| crystal | symmetry | functional | remark | energy relative to the composition-weighted average of Cs2Pb2Cl3IBr2 and Rb2Pb2Cl3IBr2 in their Pmm2 forms [meV per atom] |
|---|---|---|---|---|
| CsRbPb2Cl3IBr2 | Pmm2 | r²SCAN | doubtful: the cell and its end members may not have kept one structure | 0.811 |